Q: What does HSEsol give for Al4As3Sb (space group R3m, rhombohedral) (-1% [0001] uniaxial strain)?
A: The calculated smallest direct gap is 1.461 eV and the hole mass (harmonic mean over directions) is 0.270 m_e.

Q: What does DFT-HSE06 give for Cu2HgSnSe4 (space group I-4, tetragonal)?
A: The calculated smallest direct gap is 0.428 eV and the hole mass (harmonic mean over directions) is 0.137 m_e.
Measurements on Cu2HgSnSe4 (stannite, I-42m) find a band gap of 0.17 eV (300 K, direct).

Task: estimate the SCAN0 result for Mg2SnS4 (space group Fd-3m, cubic).
Answer: calculated smallest direct gap 2.438 eV
When Mg2SnS4 (orthorhombic, Pnma) is measured, the band gap is 2.05 eV (approximate).

Task: estimate the r2SCAN+D3(BJ) result for ZnInAsTe (space group R3m, rhombohedral).
Answer: calculated smallest direct gap 0.614 eV

Task: estimate the DD-r2SCANH result for Li9BiSb2 (space group Immm).
Answer: calculated smallest direct gap 1.575 eV

Task: estimate the r2SCAN50 result for Cs2AgCuTe2 (space group P-6m2, hexagonal).
Answer: calculated smallest direct gap 3.681 eV

Q: What does rVV10 give for ZnY2GeN4 (space group I-42m, tetragonal)?
A: The calculated smallest direct gap is 1.478 eV.

Q: What does r2SCAN0 give for BaLuLiTe3 (space group P21/m, monoclinic)?
A: The calculated smallest direct gap is 2.463 eV.